1. CuSb2 (#58): r2SCAN (remark: without LO-TO splitting) highest zone-center phonon frequency 191 cm-1
2. VNb2CN2 (Amm2): AM05 density of states within about 0.2 eV of the Fermi level 0.502 states/eV per atom